Within DFT (r2SCAN), Li diffusion via vacancies in cubic nickel disilicide (NiSi$_{2}$) (Fm-3m) (occupying the Si lattice site, associated with a missing Si atom) (remark: this method missed its lab check; may not be converged with the cell's size; an upper bound) is found to have an activation energy of diffusion at a fixed vacancy concentration of 1.68 eV.

Within r²SCAN+rVV10//rev-vdW-DF2, the reaction MoHCp(CO)3* → MoH(cyclo[CCHCHCHCH])(CO)3* + H* on Mo(110) precovered with 11.4 O per nm² (periodic surface cell of 1.75 square nanometres) (remark: the same calculation in rev-vdW-DF2 missed its lab check on clean surfaces' barriers; the layer has a lower arrangement that the search missed; the barrier may be far too high, as the path may not begin at the reactant's lowest pose; it binds differently on the clean surface) is found to have an energy of the transition state less that on the clean surface, both relative to the gas of 3.27 eV.

HI* → H* + I* on CH$_{2}$CHCHCH$_{2}$-precovered Ru(0001) (2.0 CH$_{2}$CHCHCH$_{2}$/nm²) (periodic surface cell of 1.02 square nanometres) was studied in RPBE//rev-vdW-DF2 (remark: any barrier to entering the layer is left out), where its energy of the transition state relative to the gas-phase reactant equals 0.36 eV.

One CH4 molecule in As$_{2}$Se$_{3}$ with an amorphous structure (in the limiting constriction of one cell, whose centre lies 2.14 Å from the nearest atom of the undistorted network, shortest contact 2.55 Å for H···As) was studied in r²SCAN on r²SCAN+rVV10 geometries (remark: not checked against measurements; a learned potential made the glass; one of the path's saddles is unconfirmed, so the barrier may be too low; a lower path may be missing), where its barrier to permeation (highest point of the easiest path through the glass, relative to the free gas) equals 1.17 eV and its barrier to diffusion (highest point of the easiest path through the glass, relative to the lowest site) equals 1.15 eV.